Task: estimate the GGA-PBEsol result for MoAu8 (I4/mmm) (remark: without LO-TO splitting).
Answer: ω_max(Γ) 164 cm⁻¹

Task: estimate the DFT-LDA result for MnCdAl2 (I4/mmm) (remark: not the ground state; without LO-TO splitting).
Answer: ω_max(Γ) 347 cm⁻¹

Q: What does r²SCAN+D4 give for Li3N (P6/mmm) (+2% biaxial strain in the (0001) plane, other dimensions held) (remark: without LO-TO splitting)?
A: The ω_max(Γ) is 694 cm⁻¹.

Task: estimate the PET-OMat-S (machine-learned potential) result for YCrPd6 (P4/mmm) (remark: not the ground state; without LO-TO splitting).
Answer: ω_max(Γ) 201 cm⁻¹

Task: estimate the SevenNet-0 (machine-learned potential) result for Mg2Ge2SbPAs2 (P1) (remark: without LO-TO splitting).
Answer: ω_max(Γ) 334 cm⁻¹

Task: estimate the GGA-PBEsol result for AlMo3 (Fm-3m) (remark: without LO-TO splitting).
Answer: ω_max(Γ) 331 cm⁻¹

Task: estimate the PET-OMat-S (machine-learned potential) result for RuWPtAl (F-43m) (remark: without LO-TO splitting).
Answer: ω_max(Γ) 279 cm⁻¹

Task: estimate the PET-OMat-S (machine-learned potential) result for In3GaP4 (Amm2) ((001) plane strained biaxially by +1.5%) (remark: without LO-TO splitting).
Answer: ω_max(Γ) 318 cm⁻¹

Task: estimate the vdW-DF-C09 result for ZnHgSSe (P3m1) (-4.5% biaxial strain in the (10-10) plane) (remark: without LO-TO splitting).
Answer: ω_max(Γ) 330 cm⁻¹

Task: estimate the MACE-MPA-0 (machine-learned potential) result for TaCd12 (Im-3) (remark: without LO-TO splitting).
Answer: ω_max(Γ) 127 cm⁻¹

Task: estimate the PBEsol+D3(BJ)-ATM result for Cd7Al (Fm-3m) (remark: without LO-TO splitting).
Answer: ω_max(Γ) 189 cm⁻¹

Q: What does PET-MAD-S 1.6 (machine-learned potential) give for TiRhCuSn (F-43m) (remark: without LO-TO splitting)?
A: The ω_max(Γ) is 205 cm⁻¹.

Task: estimate the SG4 result for CdMgSeTe (R3m) (remark: without LO-TO splitting).
Answer: ω_max(Γ) 247 cm⁻¹

Q: What does GGA-PBEsol give for SnHgS2 (P-3m1) (remark: without LO-TO splitting)?
A: The ω_max(Γ) is 340 cm⁻¹.

Q: What does DFT-LDA give for Sn2CdS3 (I4/mmm) (remark: without LO-TO splitting)?
A: The ω_max(Γ) is 248 cm⁻¹.

Task: estimate the r2SCAN meta-GGA result for Ni4Au3 (I4/mmm) (remark: doubtful; without LO-TO splitting).
Answer: ω_max(Γ) 256 cm⁻¹

Q: What does GGA-PBEsol give for BeZrIrAl (F-43m) (remark: without LO-TO splitting)?
A: The ω_max(Γ) is 362 cm⁻¹.

Q: What does rVV10 give for FeNbF6 (Fm-3m) (remark: without LO-TO splitting)?
A: The ω_max(Γ) is 538 cm⁻¹.

Task: estimate the EAM (force field) result for Co2Ni3Al4 (Pmmm) (remark: doubtful: it relaxed to a cell whose proportions differ from the given one's by over 8%; without LO-TO splitting).
Answer: ω_max(Γ) 346 cm⁻¹

Q: What does GGA-PBEsol give for Zr6C (P-31m) (remark: without LO-TO splitting)?
A: The ω_max(Γ) is 557 cm⁻¹.

Task: estimate the GGA-PBEsol result for SrAu2Se2 (C2/c) (remark: without LO-TO splitting).
Answer: ω_max(Γ) 220 cm⁻¹

Q: What does MACE-MPA-0 (machine-learned potential) give for LuAg2O4 (I41/a) (remark: without LO-TO splitting)?
A: The ω_max(Γ) is 526 cm⁻¹.

Q: What does MACE-MPA-0 (machine-learned potential) give for Ta2W6NbCo (Amm2) (remark: without LO-TO splitting)?
A: The ω_max(Γ) is 212 cm⁻¹.

Q: What does MACE-MPA-0 (machine-learned potential) give for Ca4Rh2Au2CN (I4/mmm) (remark: without LO-TO splitting)?
A: The ω_max(Γ) is 786 cm⁻¹.